DFT results

When the band of the bend of OH bonded to Si (mixed with the Si-O stretch of OH bonded to Si; one mode per cell) at the reacting site after the step H2O(g) → OH* + H* (at the two atoms of one dimer (bare Si and bare Si)) on clean Si(001)-2×1 (2.4 nm² cell) is calculated with PBEsol (remark: not checked against measurements; the product may have lower forms; rough, from few k-points), the infrared intensity (per cell, summed over both in-plane directions) is 190 km/mol.
When the band of the bend of OH bonded to Si (mixed with the Si-O stretch of OH bonded to Si; motion of the slab's own bonds; the lower in wavenumber of 2 such; one mode per cell) on hydroxylated (101) face of α-cristobalite SiO₂ with 4.9 OH nm⁻² present as single silanols (1.6 nm² cell) is calculated with r2SCAN+rVV10 (remark: not checked against measurements), the infrared intensity (per cell, field normal to the surface) is 760 km/mol.